At the r²SCAN+rVV10 level, an isolated Mo adatom on W(110) under 3% biaxial compressive strain (remark: not checked against measurements) shows an Ea for hopping along the fast-diffusion direction of 0.791 eV.
According to LAK, AgTe3 in Im-3m, #229 (geometry optimized at the r²SCAN level) (remark: without dispersion, so weakly bound layers or chains may lie too far apart; the lattice has imaginary phonons at 295 K in one or more functionals) has a Fermi velocity averaged over the Fermi surface of 10.9 ×10⁵ m/s.
At the transition-state theory on RPBE//r²SCAN+rVV10 level, the reaction SiH2* → SiH* + H* (decomposition of an adsorbed fragment; the group's H moves to a surface Si atom that is two bonds from its site) bridging the two atoms of one dimer (Si and Si) on Si(001)-2×1 surface with a single subsurface Ge atom beneath the reactive site, otherwise clean (2.36 nm² simulation cell) (remark: r2SCAN+rVV10 missed its lab check on barriers; the path was followed in a higher electronic state) shows a common logarithm of the reaction rate constant over the barrier (s⁻¹) at T = 400 °C of 5.9, a common logarithm of the reaction rate constant over the barrier (s⁻¹) at T = 600 °C of 7.6, a common logarithm of the reaction rate constant over the barrier (s⁻¹) at T = 800 °C of 8.6 and a common logarithm of the reaction rate constant over the barrier (s⁻¹) at T = 1000 °C of 9.3.
At the r²SCAN+rVV10 level, the reaction Si-CH3 + NH3 → Si-NH2 + CH4 of one molecule with one Si-CH3 bond in porous organosilicate glass (SiCOH) with a CH3:Si ratio of 2:3 (Si27C18O45H54 model) (at one 1.84 Å bond picked for a low transition state and for a low product, with the attacked Si bonded to 3 O and 1 C, and the leaving C to 3 H and 1 Si at angles of 111°, 111° and 111° to the bond, with the molecule beside it, before it reacts) (remark: the glass is a bond-switching model) shows a q_Bader(attacked Si) of 3.15 e, a Bader effective charge of the departing C atom of -0.78 e, a Bader effective charge of the N atom originating from the molecule of -1.20 e and a net Bader charge on the transferring H of 0.40 e.
At the r²SCAN+rVV10 level, one Ne atom in amorphous hydrogenated silicon carbide (a-SiC:H) containing 42 at.% hydrogen (Si40C44H60 model) (static, min.-energy site, 1 cell, d(center–nearest atom) = 2.93 Å in pristine glass, min. contact d(Ne···H) = 2.93 Å) (remark: the glass is a bond-switching model) shows a highest harmonic frequency of the guest (host atoms fixed) of 40 cm⁻¹ and a 2nd highest guest harmonic frequency in the frozen-host approximation of 30 cm⁻¹.
According to RPBE, a dangling bond on an As atom back-bonded to one As, one Ga and one In, near the interface between Al2O3 and In0.5Ga0.5As(001) terminated by As (1.3 Å into the In0.5Ga0.5As from interface 1, the upper As-terminated (001) face of In0.5Ga0.5As against Al2O3, total charge 0, reaction: As• + H2O → As-OH + H) (remark: one path at one site in one model; the released atom ends up bonded, not free; an end point may not be fully relaxed; more than one step, with one saddle converged; the path dips below its start; not checked against measurements) has a forward barrier height of 1.35 eV.
At the HSE06 on r²SCAN geometries level, a Zn atom (bonded to 4 O; 2.51 Å from the defect) at interstitial H (charge -1; as H on metal; nearest metals Ga at 1.6 Å, Zn at 2.5 Å, Ga at 2.7 Å, In at 2.9 Å and In at 3.3 Å) in amorphous In-Ga-Zn-O (In:Ga:Zn = 1:4:1) (remark: such values missed their lab check; a learned potential made the glass; usually not the lowest form at this charge) shows a QCC C_Q for Zn-67 of -25.1 MHz.
According to r²SCAN+rVV10, wurtzite GaN with Be on 8.33% of the cation sites and O on 8.33% of the anion sites (stress-free, one quasi-random Ga44Be4N44O4 cell, uniform polarization reversal through the layered hexagonal structure) has a mean anion travel with respect to the cation sublattice of 1.271 angstrom and a mean effective charge of an anion over its switching displacement of -2.88 e.